DLPNO-CCSD(T)/CBS//B3LYP-D4 plus ωB97M-V/SMD solvation predicts that Si–N bond cleavage by HF together with H3O⁺ in the silicon nitride cluster model Si(NH2)(OH)2-NH2 in aqueous solution (associative mechanism, 3 additional explicit waters, preformed etchant complex at 1 mol/L) (remark: this method missed its lab check) has a ΔG(separated reactants → reactant complex) at 25 °C of -21.3 kJ mol⁻¹, a Gibbs free energy of the first transition state (Si-O bond formation) relative to the separated reactants at 25 °C of -8.9 kJ mol⁻¹, a relative free energy ΔG of the adduct IM1 at 25 °C (separated reactants taken as zero) of -35.9 kJ mol⁻¹, a ΔG(separated reactants → TS2) at 25 °C with 2 H transfers in TS2 of -23.2 kJ mol⁻¹, a free energy of intermediate 2 (an adduct) with respect to the isolated reactants at 25 °C of -92.9 kJ mol⁻¹ and a G(TS3) − G(separated reactants) at 25 °C for forming the Si–F bond with 3 H transfers of -45.0 kJ mol⁻¹.
HSE06-D3(BJ)//r2SCAN+rVV10 predicts that the reaction O-H* + Hf(NEtMe)4 → O-Hf(NEtMe)3* + HNEtMe (first ligand exchange) on hydroxylated monoclinic ZrO2(001), with 7.5 bridging OH per nm² (periodic cell with a 1.07 nm² cross section) (remark: r2SCAN+rVV10 missed its lab check on barriers; crowded by its periodic images) has an E_a (from the adsorbed state) of 0.06 eV, a transition-state energy relative to the separated reactants of -2.43 eV and a transition-state energy relative to the adsorbed products of 0.26 eV.
RPBE gives S in place of an interfacial Ni atom in the NiAl(110)/Ru(0001) coincidence cell (one impurity atom per 0.93 nm², near-coincidence match of 8:15 surface cells, in-plane rotation 30°, misfit accommodated by straining the ruthenium -0.2% and -2.2%) (remark: the same calculation in r2SCAN missed its lab check; an idealized interface, with no sites tried inside the Ru; the conductor would break within itself first) a Rice-Wang change in cleavage work per impurity atom (negative when embrittling), impurity left on the Ru side of the cleaved interface of -1.99 eV.
ωB97M-V//ωB97X-D3(BJ) gives gaseous Ir(OMe)2 (name: dimethoxoiridium) (remark: a ground state's spin is unsure) an Ir 6s contribution to the orbital from which the electron is removed in vertical ionisation of 49 %, an Ir 5d contribution to the orbital from which the electron is removed in vertical ionisation of 43 %, an O 2p contribution to the orbital from which the electron is removed in vertical ionisation of 6 % and an RMS radius of the orbital vacated by vertical ionization of 1.5 Å.
hybrid DFT (HSE06) predicts that a Co-on-Ga substitution (CoGa) in GaAl7N8 (space group Cm, #8) (ordered compound, μ_i set to the pure elements) (remark: a hybrid suits this metal reservoir poorly; not checked against measurements) has an E_form (E_F at midgap) of 1.51 eV, a q minimizing the formation energy E_f(q) at E_F = E_g/2 above the VBM of -1 e, a formation energy at the VBM for charge state +1 of 1.58 eV, a formation energy at the VBM for charge state 0 of 2.08 eV and a formation energy at the VBM for charge state -1 of 4.12 eV.
B2GP-PLYP-D3(BJ)//ωB97X-D3(BJ) predicts that the OH⁺ + CH3CO + 2e⁻ fragmentation channel of gas-phase AcOH under electron impact (parent molecule: acetic acid) (remark: this method's mean absolute error is over its lab check's limit) has a thermodynamic threshold (T = 0 K) of 17.49 eV.
scalar-relativistic r2SCAN gives an isolated neutral H–Cr atom pair (best candidate found for the electronic ground state) a highest occupied one-electron energy level at an internuclear separation of 0.25 Å of -3.26 eV, a highest occupied one-electron energy level at an internuclear separation of 0.3 Å of -3.16 eV, a highest occupied one-electron energy level at an internuclear separation of 0.35 Å of -3.09 eV, a highest occupied one-electron energy level at an internuclear separation of 0.4 Å of -3.05 eV, a highest occupied one-electron energy level at an internuclear separation of 0.45 Å of -3.00 eV and a highest occupied one-electron energy level at an internuclear separation of 0.5 Å of -2.98 eV.
harmonic transition-state theory on RPBE//rev-vdW-DF2 predicts that the reaction CH3CHCH2* → CH2CHCH2* + H* on Si-terminated CoSi2(111) (remark: the reactant is unbound in this method, so this means little) has a lg(k_fwd/s⁻¹) at 200 °C of 8.3, a lg(k_fwd/s⁻¹) at 300 °C of 9.2 and a lg(k_fwd/s⁻¹) at 400 °C of 9.9.
ωB97M-V//r2SCAN+rVV10 predicts that EtNH2 adsorbed on β-Si3N4(0001) with 6.0 NH2 and 6.0 NH per nm² (associative (non-dissociative) adsorption at 0.67 nm⁻²) (remark: not checked against measurements) has an adsorption energy E_ads (negative = exothermic) of -0.40 eV.
ωB97M-V//PBE0-D3(BJ) gives the gas-phase reaction Mo(OtBu)4 → Mo(OH)(OtBu)3 + Me2C=CH2 (remark: not checked against measurements; a ground state's spin is unsure) an enthalpy change of the reaction at 298 K of 69.7 kJ mol⁻¹, a reaction free energy at 298 K and 1 bar of 8 kJ mol⁻¹, a reaction free energy at 500 K and 1 bar of -35 kJ mol⁻¹ and a reaction free energy at 700 K and 1 bar of -78 kJ mol⁻¹.
rev-vdW-DF2 predicts that the Ti(HBr)(NH)* fragmentation step giving Ti(NH)* + HBr* on a TiN(100) slab with an N/Ti mixed termination (remark: freeing the products takes more than this barrier; a reactant or product has no intact minimum) has a TS Ti···Br distance (bond cleavage) of 3.62 Å, a transition-state imaginary-mode wavenumber with immobile slab atoms, sign dropped of 36 1/cm, a net Bader charge of the adsorbate at the transition state of -0.06 e and a ΔE_ZPE‡ for the forward reaction of 0.01 eV.
LC-ωPBE-D3(BJ)/SMD//B3LYP-D4 predicts that Ge–Sn bond oxidation by peracetic acid in water (GeF3–SnH3 cluster model of GeSn) (explicit solvation by 3 extra waters, 1 molar etchant, oxidation in more than one elementary step) (remark: this method missed its lab check) has a Gibbs free energy barrier at 25 °C (largest rise from the reactants or any preceding minimum, including off-path minima) of 109.1 kJ mol⁻¹ and a log₁₀(k_TST/s⁻¹) per bond (25 °C, [etchant] = 1 M) of -6.3.